{"formula": "Al2O3 on As-terminated In0.5Ga0.5As(001)", "case": "As atom (bonded to 1 Ga at 2.48 Å, 1 As at 2.48 Å and 1 In at 2.63 Å; 1.4 Å from the defect's centre; 1.0 Å into the In0.5Ga0.5As from the interface) at an As dangling bond (backed by one As, one Ga and one In) with added F (charge -2; at the interface) in a stack", "xc": "HSE06 ΔSCF", "remark": "atoms' shifts narrowly missed their lab check; one small model of the interface; the alloy is an ordered stand-in; the passivant doesn't stay bonded at the defect; the defect has rebonded away from its first site", "core-level As 3d binding-energy shift (relative to the mean line inside the In0.5Ga0.5As without the defect) [eV]": -0.48}